We ran PBEsol on a (100) slab of tetragonal Ag₂AlBSe₄ (I-4) (slab thickness = 11.5 Å) and found that its nearest-neighbor distance averaged over all atoms is 2.237 Å, its film thickness t from the outermost nuclear positions is 11.07 Å and its minimum distance between any two atoms is 2.018 Å.